Computed values

Au3In2Ga (Cmcm, #63); DFT (r2SCAN); modulus of rigidity: 18 GPa; Young's modulus: 51 GPa
DyPaO4 (I41/amd, #141); DFT (r2SCAN); modulus of rigidity: 90 GPa; Young's modulus: 238 GPa
Sc2Si (Pnma); DFT (r2SCAN); modulus of rigidity: 50 GPa; Young's modulus: 125 GPa
Sc3In5 (Cmmm, #65); DFT (r2SCAN); modulus of rigidity: 38 GPa; Young's modulus: 95 GPa
Zn3CoFe8O16 (P-4m2); r2SCAN+U; modulus of rigidity: 75 GPa; Young's modulus: 197 GPa
Mg2VRh5B2 (P4/mbm, #127); DFT (PBEsol); modulus of rigidity: 98 GPa; Young's modulus: 256 GPa
CrCo6Ga5 (P-3m1, #164); DFT (r2SCAN); modulus of rigidity: 94 GPa; Young's modulus: 242 GPa
stannous tungstate (P213, #198); DFT (r2SCAN); modulus of rigidity: 17 GPa; Young's modulus: 40 GPa
wollastonite-2M (monocalcium silicate); DFT (r2SCAN); modulus of rigidity: 51 GPa; Young's modulus: 131 GPa
epsilon-cobalt metal (P4132, #213); DFT (r2SCAN); modulus of rigidity: 74 GPa; Young's modulus: 198 GPa [expt.: Co (P63/mmc): shear modulus 75 GPa; Co (α): Young's modulus 210 GPa (298 K)]
Ba3Au8 (C2/m); DFT (r2SCAN); modulus of rigidity: 17 GPa; Young's modulus: 47 GPa
Fe4GeAs3 (Pm, #6); DFT (r2SCAN); modulus of rigidity: 73 GPa; Young's modulus: 169 GPa